DFT results

When a near-interface V_O–F defect in the Al2O3/GaN(0001) stack (depth 1.1 Å in a-Al2O3 from interface 1 with the Ga face (0001) of GaN) is calculated with HSE06 (remark: one site in one model), the integrated spin density in charge state 0 is 1 μB, the d(F–Al), shortest bond of the F atom, q = 0 is 1.730 Å, the IAO-based partial atomic charge on F at total charge 0 is -0.48 e and the largest atomic Hirshfeld spin population, on Ga, charge state 0 is 0.44 μB.

We ran r2SCAN on Cu incorporated on the Hf sublattice (Cu_Hf) in tetragonal HfSiO4 (I41/amd, no. 141) (μ_tot(q = +1) = 4 μB, μ_tot(q = 0) = 3 μB) (remark: the same atoms are lower as another defect; the spin is unsure; one charge would lose its carrier to a band; such energies were too low in their lab check) and found that its classical (Franck-Condon) emission energy for radiative electron capture at charge +1 is 5.73 eV and its vertical photoionization energy for hole emission from charge state +1 is 0.27 eV.

When Ge on Si's site next to Te on Si's site in diamond cubic Si (Fd-3m) (charge +1, spin 1/2, about C3v symmetry, nucleus: Si with 4 Si at 2.35 to 2.36 Å, 10.06 Å from the atom with the most spin, mean of 3 alike) is calculated with HSE06 (remark: probably depends on the cell's size; sensitive to the k-mesh), the N↑ − N↓ in the atom's Voronoi cell is 0.005 electrons, the s-orbital spin population in the atom's PAW sphere is 0.002 electrons and the atomic p spin population ρp (PAW sphere) is 0.001 electrons.

We ran r2SCAN on an O atom (bonded to 3 In and 1 Ga; 3.08 Å from the defect) at an O vacancy holding two H (charge +2; as one H on metal and a hydroxyl; the missing O was bonded to 1 In and 2 Ga; nearest metals Ga at 1.9 Å, In at 2.1 Å, Ga at 2.5 Å, In at 3.1 Å and Ga at 3.5 Å) in amorphous 2:3:1 indium-gallium-zinc oxide (remark: such values missed their lab check; a learned potential made the glass; the sign means little, as η is near 1) and found that its ¹⁷O C_Q is -2.70 MHz and its quadrupolar asymmetry is 1.

When TiO2 (anatase, 16 f.u.) with Ti partially replaced by 1 Be and 2 Sb (energetically preferred among sampled configurations, mechanically free, P1 structure, axes a ≤ b of the anatase parent cell) is calculated with PBEsol on r2SCAN+rVV10 geometries (remark: this method missed its lab check), the a-axis high-frequency permittivity ε∞ is 6.03, the high-frequency dielectric constant along b is 5.98 and the electronic (ion-clamped) permittivity along c is 5.70.

We ran r2SCAN ΔSCF on r2SCAN+rVV10 geometries on a Xe atom (no bond to the surface) of reacted XeF2 (split into Xe (with no bond to the surface) and 2 × F (on Al)) on pristine Al(111) (at a coverage of 0.91/nm²) (remark: not checked against measurements; other products may be lower) and found that its work-function-corrected Xe 3d5/2 binding energy shift vs. Xe with 2 bonded F neighbours in XeF2 vapour (Φ of the adsorbate-free surface added) is -5.30 eV, its initial-state Xe 3d5/2 binding energy shift (vs. Xe bound to 2 F in gaseous XeF2, work function of the adsorbate-free surface added) is -3.71 eV and its final-state (FS) term of the Xe 3d5/2 CLS (ref. Xe bound to 2 F in XeF2 gas, adsorbate-free surface WF added) is -1.59 eV.

When the aqueous equilibrium [Cr(H3SiO4)(H2O)5]²⁺ ⇌ [Cr(H3SiO4)(OH)(H2O)4]⁺ + H⁺ (ligand, in any protonation state: silicate) is calculated with PBE0-D3(BJ)/SMD//B3LYP-D4 with 12 explicit outer waters (remark: the same calculation in ωB97M-V/SMD missed its lab check; the method's mean absolute error on like measurements is 2.2 log units), the pKa value at 25 °C is 0.1.

When a free-standing 0.99 nm diameter [100] nanowire of TaN (Fm-3m) (32 atoms per repeat, as Ta16N16) is calculated with RPBE on rescaled r2SCAN geometries (remark: functionals differ widely on its moments), the maximum atomic magnetic moment is 0.09 μB, the minimum local magnetic moment (negative if antiparallel to the largest) is 0.00 μB and the signed sum of atomic magnetic moments in the 32-atom cell is 0.95 μB.

We ran r2SCAN+rVV10 on a C atom (in C2H6Ga; bonded to 3 H and Ga; one of 2 alike) of reacted GaMe3 (split into C2H6Ga (on O) and CH3O (with O from the slab, with no bond to the surface)) on bare Cu2O(111) (coverage 0.81 per nm²) (remark: another termination may be more stable; the surface is metastable, as it has a lower form; includes a rearrangement of the slab; other products may be lower) and found that its d(C–H) is 1.09 Å, its d(C–Ga) is 1.96 Å and its height relative to the topmost heavy atom of the surface before adsorption is 2.4 Å.

When tetragonal TiO2 (I41/amd, no. 141) (anatase, [100] shear on (011) under otherwise stress-free conditions) is calculated with r2SCAN, the lowest phonon frequency at 14% shear strain (small-supercell wavevectors, translational modes excluded, negative if imaginary) is 2.71 THz.

We ran r2SCAN ΔSCF on r2SCAN+rVV10 geometries on a Cl atom (in Cl2Hf; bonded to Hf) of the adsorbed product of the step O-H* + O-HfCl3* → (O)2HfCl2* + HCl (earlier: HfCl4 binds at O-H and loses Cl as HCl) on hydroxylated m-HfO2(001) at a bridging OH coverage of 7.6 nm⁻² (at a coverage of 0.95/nm²) (remark: not checked against measurements; the product may have lower forms) and found that its Cl 2p3/2 XPS chemical shift referenced to the Cl atom bonded to Hf in the free HfCl4 molecule is -2.41 eV, its initial-state contribution to the Cl 2p3/2 core-level shift relative to Cl bonded to Hf in gas-phase HfCl4 is -1.48 eV and its final-state effect on the Cl 2p3/2 core-electron binding energy shift from Cl bonded to Hf in gaseous HfCl4 is -0.93 eV.

When Pt on Hf's site in HfZrO4 (Pc) (polar orthorhombic phase, Hf and Zr in alternate (001) planes, charge -1, spin 1/2, about C1 symmetry, nucleus: O with 1 Hf at 2.03 Å and 2 Zr at 2.03 to 2.13 Å, 2.81 Å from the atom with the most spin) is calculated with HSE06, the ¹⁷O Fermi contact term is -14.9 MHz, the anisotropic ¹⁷O hyperfine coupling constant b (A∥ = a + 2b) is -2.80 MHz, the ¹⁷O CQ is 0.85 MHz, the η_EFG is 0.76, the N↑ − N↓ in the atom's Voronoi cell is 0.022 electrons and the s-orbital spin population in the atom's PAW sphere is 0.002 electrons.